Calculated properties

At the WC level, Ba4CuPt7 (space group P2/m) (far pair) shows a density of states N(E) averaged over approximately E_F ± 0.4 eV of 0.453 states/eV per atom.

According to DFT (PBEsol), the (101̄0) face of Ti₂FeAl₃ (space group P6₃/mmc) (13.1 Å film) has an E_surf of 1.80 J m⁻².